Computed values

DFT-r2SCAN gives a Ga atom (bonded to 5 O at 1.86 to 2.04 Å) in amorphous gallium-zinc oxide (2:1 Ga:Zn) (melt-quench model no. 7, without defects) (remark: such values missed their lab check; a learned potential made the glass) a quadrupole coupling C_Q of ⁷¹Ga of -19.0 MHz and a field-gradient asymmetry η of 0.64.
DFT-r2SCAN predicts that a Ga atom (bonded to 5 O; 3.77 Å from the defect) at interstitial H (charge -1; as a hydroxyl; nearest metals Ga at 2.4 Å, Ga at 2.6 Å, Ga at 3.0 Å, Ga at 3.4 Å and Ga at 3.4 Å) in amorphous-phase Ga$_{2}$O$_{3}$ (remark: such values missed their lab check; a learned potential made the glass; metals trap two of the electrons; includes a lasting rearrangement of the glass) has a quadrupole coupling C_Q of ⁷¹Ga of -28.1 MHz and a field-gradient asymmetry η of 0.09.
HSE06 on r2SCAN geometries gives a Ga atom (bonded to 4 O at 1.82 to 1.96 Å) in amorphous indium-gallium oxide (1:5 In:Ga) (melt-quench model no. 6, without defects) (remark: such values missed their lab check; a learned potential made the glass) a quadrupole coupling C_Q of ⁷¹Ga of -20.2 MHz.
LAK on r2SCAN geometries predicts that a Ga atom (bonded to 5 O; 2.91 Å from the defect) at interstitial H (charge -1; as a hydroxyl; nearest metals Ga at 2.5 Å, In at 2.5 Å, In at 2.7 Å, In at 2.7 Å and In at 2.8 Å) in amorphous indium-gallium oxide (1:1 In:Ga) (remark: such values missed their lab check; a learned potential made the glass; it may ionize in a larger cell; metals trap two of the electrons, and in HSE06 such forms are almost never as stable as charge +1; includes a lasting rearrangement of the glass) has a quadrupole coupling C_Q of ⁷¹Ga of -15.9 MHz.
HSE06 on r2SCAN geometries predicts that a Ga atom (bonded to 4 O at 1.84 to 1.93 Å) in amorphous indium-gallium oxide (1:2 In:Ga) (melt-quench model no. 6, without defects) (remark: such values missed their lab check; a learned potential made the glass) has a quadrupole coupling C_Q of ⁷¹Ga of 21.7 MHz.
LAK on r2SCAN geometries predicts that a Ga atom (bonded to 5 O; 3.71 Å from the defect) at an O vacancy (charge +2; the missing O was bonded to 3 Ga; nearest metals Ga at 1.5 Å, Ga at 2.0 Å, Ga at 2.8 Å, Ga at 3.0 Å and Ga at 3.4 Å) in amorphous Ga-Zn oxide (Ga:Zn = 5:1) (remark: such values missed their lab check; a learned potential made the glass) has a quadrupole coupling C_Q of ⁷¹Ga of 19.4 MHz.